Computed values

Q: What does r2SCAN meta-GGA give for YAl in Cmcm, No. 63?
A: The elongation of the equilibrium morphology is 1, the Wulff shape flatness is 1.323, the proportion of the equilibrium particle surface occupied by the dominant facet type is 48 %, the mean specific surface energy of the Wulff polyhedron is 1.06 J m⁻², the energy of formation of a 5 nm nanocrystal is -0.241 eV atom⁻¹ and the particle sphericity from the Wulff construction is 0.89.

Q: What does r2SCAN meta-GGA give for L12 TaIr3(111)?
A: The γ_surf is 2.92 J m⁻².

Task: estimate the r2SCAN meta-GGA result for Ba7B4S13 in C2/c, No. 15.
Answer: formation energy -1.75 eV atom⁻¹

Task: estimate the r2SCAN meta-GGA result for Bi12In3WO28 in P1, No. 1.
Answer: bulk modulus 92 GPa

Q: What does r2SCAN meta-GGA give for the (013) surface of Mg6Pb2Si in Immm?
A: The γ_surf is 0.53 J m⁻².

Q: What does HSE06 hybrid DFT give for Gd15Cu16SbO48 in Cm, No. 8?
A: The mass per unit volume is 8.03 g/cc and the formation energy with respect to competing phases is 122 meV atom⁻¹.

Task: estimate the HSE06+D3 result for Sr2Bi2S5 in Pnma.
Answer: average volume per atom 24.7 Å3/atom

Q: What does derived from HSE06, and from the study of doping limits (r2SCAN, against HSE06's band edges) give for Ba2TiSnO6 in Fm-3m, No. 225?
A: The separation of the n-type and p-type Fermi-level pinning energies is 2.75 eV.

Q: What does HSEsol give for K16TlBi7Cl40 in Cm, No. 8?
A: The net magnetic moment μ is 0.00 μB/atom.

Q: What does r2SCAN meta-GGA give for Ta3Sn in Fm-3m?
A: The formation energy is 0.15 eV atom⁻¹.

Q: What does r2SCAN+rVV10, against HSE06's band edges give for the Mg_i defect in monoclinic GeP?
A: The donor ionisation energy (EC − ED) is 0.52 eV and the depth of the defect's deepest level from the nearer band edge is 0.52 eV.

Q: What does r2SCAN meta-GGA give for AlVMoO7 in Pnma?
A: The shear modulus of elasticity is 41 GPa and the Young's modulus of elasticity is 106 GPa.